DFT results

InNbO3 (space group P21/c); r2SCAN+rVV10; bulk modulus B$_0$: 65 GPa
Mg2HfSn2Se8 (space group P43); r2SCAN+rVV10; bulk modulus B$_0$: 45 GPa